First-principles data

tetragonal ordered GeS0.25Se0.75 in P4/mmm, tetragonal by DFT-PBEsol -> elastic constant C44 32.09 GPa, Poisson's ratio (Hill average) 0.205, longitudinal speed of sound in a polycrystal 4.924 km/s, transverse speed of sound in a polycrystal 2.998 km/s, elastic Debye temperature 357.8 K
trigonal ZrPb2O6 in P-3m1, trigonal by MACE-MPA-0 (machine-learned potential) -> elastic constant C44 84.49 GPa, Poisson's ratio (Hill average) 0.269, longitudinal speed of sound in a polycrystal 4.096 km/s, transverse speed of sound in a polycrystal 2.304 km/s, elastic Debye temperature 328.2 K
MnFe8Pt3Pd4 in P4mm, on the lattice of MnFe8Co3Pd4 by MACE-MPA-0 (machine-learned potential) -> elastic constant C44 144.7 GPa, Poisson's ratio (Hill average) 0.327, longitudinal speed of sound in a polycrystal 5.329 km/s, transverse speed of sound in a polycrystal 2.703 km/s, elastic Debye temperature 385.1 K
rhombohedral WTa6 in R-3, rhombohedral by PET-OMAD-S (machine-learned potential) -> elastic constant C44 28.03 GPa, Poisson's ratio (Hill average) 0.426, longitudinal speed of sound in a polycrystal 3.604 km/s, transverse speed of sound in a polycrystal 1.291 km/s, elastic Debye temperature 168.7 K
rhombohedral Pd3Si4 in R-3m, rhombohedral by PET-MAD-S 1.6 (machine-learned potential) -> elastic constant C44 62.89 GPa, Poisson's ratio (Hill average) 0.346, longitudinal speed of sound in a polycrystal 5.678 km/s, transverse speed of sound in a polycrystal 2.754 km/s, elastic Debye temperature 367.7 K
rhombohedral ordered PbS0.2Se0.6Te0.2 in R3m, rhombohedral by PET-OMat-S (machine-learned potential) -> elastic constant C44 35.67 GPa, Poisson's ratio (Hill average) 0.281, longitudinal speed of sound in a polycrystal 3.048 km/s, transverse speed of sound in a polycrystal 1.683 km/s, elastic Debye temperature 178.9 K
Zr4SiN5 in R-3m by PET-OMat-S (machine-learned potential) -> elastic constant C44 156.7 GPa, Poisson's ratio (Hill average) 0.268, longitudinal speed of sound in a polycrystal 7.641 km/s, transverse speed of sound in a polycrystal 4.305 km/s, elastic Debye temperature 634.3 K
rhombohedral Au3Pt4 in R3, rhombohedral by EAM (force field) -> elastic constant C44 30.93 GPa, Poisson's ratio (Hill average) 0.423, longitudinal speed of sound in a polycrystal 3.663 km/s, transverse speed of sound in a polycrystal 1.340 km/s, elastic Debye temperature 180.6 K
tetragonal Co6WTa in I4mm, tetragonal by EAM (force field) -> elastic constant C44 113.2 GPa, Poisson's ratio (Hill average) 0.391, longitudinal speed of sound in a polycrystal 4.777 km/s, transverse speed of sound in a polycrystal 2.021 km/s, elastic Debye temperature 294.6 K
tetragonal BiCo3 in I4/mmm, tetragonal by PET-OMat-S (machine-learned potential) -> elastic constant C44 36.89 GPa, Poisson's ratio (Hill average) 0.367, longitudinal speed of sound in a polycrystal 3.986 km/s, transverse speed of sound in a polycrystal 1.825 km/s, elastic Debye temperature 255.6 K
tetragonal BeCAs2 in I-42d, tetragonal by PET-OMat-S (machine-learned potential) -> elastic constant C44 39.57 GPa, Poisson's ratio (Hill average) 0.329, longitudinal speed of sound in a polycrystal 5.504 km/s, transverse speed of sound in a polycrystal 2.780 km/s, elastic Debye temperature 370.9 K
tetragonal Ru2LaLiO6 in P4/mmm, tetragonal by SevenNet-l3i5 (machine-learned potential) -> elastic constant C44 13.97 GPa, Poisson's ratio (Hill average) 0.415, longitudinal speed of sound in a polycrystal 5.903 km/s, transverse speed of sound in a polycrystal 2.254 km/s, elastic Debye temperature 329.6 K
trigonal Zn5MgSe2Te4 in P3m1, trigonal, cell parameters taken from MgCd5Se2Te4 by PET-OMat-S (machine-learned potential) -> elastic constant C44 14.21 GPa, Poisson's ratio (Hill average) 0.188, longitudinal speed of sound in a polycrystal 2.906 km/s, transverse speed of sound in a polycrystal 1.802 km/s, elastic Debye temperature 182.9 K
tetragonal ordered In0.8Al0.2P0.6As0.4 in I-4m2, tetragonal by MACE-MPA-0 (machine-learned potential) -> elastic constant C44 39.59 GPa, Poisson's ratio (Hill average) 0.316, Vickers hardness (empirical estimate) 4.149 GPa, longitudinal speed of sound in a polycrystal 4.733 km/s, transverse speed of sound in a polycrystal 2.454 km/s, elastic Debye temperature 274.2 K
tetragonal ordered InAs0.875Sb0.125 in I-42m, tetragonal by MACE-MPA-0 (machine-learned potential) -> elastic constant C44 28.50 GPa, Poisson's ratio (Hill average) 0.327, Vickers hardness (empirical estimate) 2.919 GPa, longitudinal speed of sound in a polycrystal 3.759 km/s, transverse speed of sound in a polycrystal 1.905 km/s, elastic Debye temperature 203.5 K
Sn2Ge3S2Se3 in R3m by PET-OMat-S (machine-learned potential) -> elastic constant C44 25.93 GPa, Poisson's ratio (Hill average) 0.253, longitudinal speed of sound in a polycrystal 3.410 km/s, transverse speed of sound in a polycrystal 1.961 km/s, elastic Debye temperature 223.3 K
tetragonal Al3NiRu4 in P4/mmm, tetragonal by MACE-MPA-0 (machine-learned potential) -> elastic constant C44 124.4 GPa, highest zone-centre vibration of the computed cell 286.8 cm⁻¹, Poisson's ratio (Hill average) 0.272, longitudinal speed of sound in a polycrystal 6.401 km/s, transverse speed of sound in a polycrystal 3.582 km/s, elastic Debye temperature 501.4 K
BaScPd2Sb2 in P-3m1 by MACE-MPA-0 (machine-learned potential) -> elastic constant C44 29.25 GPa, Poisson's ratio (Hill average) 0.304, longitudinal speed of sound in a polycrystal 3.629 km/s, transverse speed of sound in a polycrystal 1.925 km/s, elastic Debye temperature 218.8 K
tetragonal MnHfSb in P4/nmm, tetragonal by MACE-MPA-0 (machine-learned potential) -> elastic constant C44 2.19 GPa, Poisson's ratio (Hill average) 0.401
trigonal In2Al4As3Bi3 in P3m1, trigonal, cell parameters taken from In2Al4As3Sb3 by PET-OMAD-S+D3(BJ) (machine-learned potential) -> elastic constant C44 18.22 GPa, Poisson's ratio (Hill average) 0.357, longitudinal speed of sound in a polycrystal 3.835 km/s, transverse speed of sound in a polycrystal 1.808 km/s, elastic Debye temperature 202.6 K
hexagonal GaZnAg6 in P-6m2, hexagonal by PET-OMAD-S (machine-learned potential) -> elastic constant C44 22.89 GPa, Poisson's ratio (Hill average) 0.378, longitudinal speed of sound in a polycrystal 3.838 km/s, transverse speed of sound in a polycrystal 1.703 km/s, elastic Debye temperature 226.6 K
rhombohedral Fe4Ni3Co in R3m, rhombohedral by MACE-MPA-0 (machine-learned potential) -> elastic constant C44 43.09 GPa, Poisson's ratio (Hill average) 0.367, longitudinal speed of sound in a polycrystal 5.172 km/s, transverse speed of sound in a polycrystal 2.368 km/s, elastic Debye temperature 351.1 K
tetragonal Ga4Li3NiCa2 in P-4m2, tetragonal by MACE-MPA-0 (machine-learned potential) -> elastic constant C44 15.14 GPa, Poisson's ratio (Hill average) 0.323, longitudinal speed of sound in a polycrystal 3.886 km/s, transverse speed of sound in a polycrystal 1.988 km/s, elastic Debye temperature 247.1 K
tetragonal RhTa in P4/nmm, tetragonal by PET-OMat-S (machine-learned potential) -> elastic constant C44 81.34 GPa, Poisson's ratio (Hill average) 0.373
tetragonal MgCr4 in I4/m, tetragonal, cell parameters taken from Cr4Al by PET-OMat-S (machine-learned potential) -> elastic constant C44 51.68 GPa, Poisson's ratio (Hill average) 0.365, longitudinal speed of sound in a polycrystal 6.770 km/s, transverse speed of sound in a polycrystal 3.119 km/s, elastic Debye temperature 456.6 K
trigonal Al4In2As3Sb3 in P3m1, trigonal by PET-OMAD-S+D3(BJ) (machine-learned potential) -> elastic constant C44 22.91 GPa, Poisson's ratio (Hill average) 0.303, Vickers hardness (empirical estimate) 3.934 GPa, longitudinal speed of sound in a polycrystal 4.385 km/s, transverse speed of sound in a polycrystal 2.330 km/s, elastic Debye temperature 259.2 K
rhombohedral ordered Hg0.6Zn0.4Te in R3m, rhombohedral by Stillinger-Weber (force field) -> elastic constant C44 13.73 GPa, Poisson's ratio (Hill average) 0.341, longitudinal speed of sound in a polycrystal 3.098 km/s, transverse speed of sound in a polycrystal 1.521 km/s, elastic Debye temperature 161.1 K
tetragonal Ni12PtFe3 in P4/mmm, tetragonal by PET-OMat-S (machine-learned potential) -> elastic constant C44 126.5 GPa, Poisson's ratio (Hill average) 0.284, longitudinal speed of sound in a polycrystal 5.575 km/s, transverse speed of sound in a polycrystal 3.062 km/s, elastic Debye temperature 452.9 K
tetragonal BiMg4Se2Cl in I4/mmm, tetragonal by MACE-MPA-0 (machine-learned potential) -> elastic constant C44 23.30 GPa, Poisson's ratio (Hill average) 0.277, longitudinal speed of sound in a polycrystal 4.158 km/s, transverse speed of sound in a polycrystal 2.311 km/s, elastic Debye temperature 269.2 K
L12 Rh3Ta by DFT (r2SCAN) -> elastic constant C44 201.5 GPa, Poisson's ratio (Hill average) 0.261, longitudinal speed of sound in a polycrystal 5.993 km/s, transverse speed of sound in a polycrystal 3.409 km/s, elastic Debye temperature 462.9 K
tetragonal PtCrHf2 in P4/mmm, tetragonal by SevenNet-0 (machine-learned potential) (remark: doubtful: it relaxed to a cell whose proportions differ from the given one's by over 8%) -> elastic constant C44 47.95 GPa, Poisson's ratio (Hill average) 0.393, longitudinal speed of sound in a polycrystal 3.970 km/s, transverse speed of sound in a polycrystal 1.670 km/s, elastic Debye temperature 216.7 K
rhombohedral BeHg3CdTe5 in R3m, rhombohedral by MACE-MPA-0+D3(BJ) (machine-learned potential) -> elastic constant C44 10.68 GPa, Poisson's ratio (Hill average) 0.367, longitudinal speed of sound in a polycrystal 2.937 km/s, transverse speed of sound in a polycrystal 1.346 km/s, elastic Debye temperature 141.5 K